Calculated properties

We ran PBE0-D3(BJ)/SMD//B3LYP-D4 on the aqueous cleavage of the Si-Si bond of Si(SiH3)2(OH)-SiH3 (a cluster model of silicon) by F⁻ (6 further explicit waters, etchant at 1 mol/L, associative path) (remark: this method missed its lab check; no saddle was found, so a constrained structure stands in for it) and found that its G(TS2) − G(separated reactants) for the Si–Si bond-breaking step at 25 °C is 69.6 kJ/mol.
We ran PBEsol + non-self-consistent spin-orbit coupling on rescaled r2SCAN geometries on a free-standing (112̄0) slab, 1.75 nm thick, of WC (P6̄m2) (12 monolayers, 300 K, transport along [11̄00]) (remark: not checked against measurements; functionals differ widely on its moments) and found that its ballistic-limit G/W (chemical potential shift Δμ = -0.2 eV) is 6.30 G₀/nm, its ballistic-limit G/W (chemical potential shift Δμ = -0.1 eV) is 5.96 G₀/nm, its ballistic-limit G/W (chemical potential shift Δμ = +0.1 eV) is 6.47 G₀/nm and its ballistic-limit G/W (chemical potential shift Δμ = +0.2 eV) is 6.60 G₀/nm.